HSE06 hybrid DFT gives Ti2Sn (P63/mmc) an elastic constant C44 of 61.75 GPa, a Poisson's ratio (Hill average) of 0.262, a longitudinal speed of sound in a polycrystal of 5.839 km/s, a transverse speed of sound in a polycrystal of 3.315 km/s and an elastic Debye temperature of 419.3 K. MACE-MPA-0 (machine-learned potential) gives VMnIr2 (P4/mmm) an elastic constant C44 of 170.5 GPa, a Poisson's ratio (Hill average) of 0.231, a longitudinal speed of sound in a polycrystal of 5.481 km/s, a transverse speed of sound in a polycrystal of 3.243 km/s and an elastic Debye temperature of 447.1 K.